First-principles data

At the transition-state theory on r2SCAN+rVV10 level, the reaction N-H* + HfCp(NMe2)3 → N-Hf(C5H5)(NMe2)2* + HNMe2 (HfCp(NMe2)3 = (cyclopentadienyl)tris(dimethylamido)hafnium) at a full inhibitor layer of benzenethiol (bound by PhSH + NH2* → C6H5S* + NH3; 3.4 per nm²), less one molecule per cell, on a-Si3N4 slab terminated by NH2 (4.3 nm⁻²) and NH (4.3 nm⁻²) (1.16 nm² cell, gas at 10 Pa) (remark: not checked against measurements; its edge-sharing tetrahedra may be unusually reactive; one patch of a glass that a learned potential made; the slab has a lower form; with estimated vibrations) shows an Arrhenius parameter Ea for the rate constant from the adsorbed state at 250 °C of 1.69 eV, a log₁₀ of the Arrhenius prefactor for the surface reaction starting from the adsorbed state, in s⁻¹, at 250 °C of 9.9, a lg(k/s⁻¹) for the reaction starting from the adsorbed state, 250 °C of -6.4, a log10 of the reverse rate constant in s⁻¹ at 250 °C of 11.8 and a log10 of the reactive sticking probability at 250 °C of -18.2.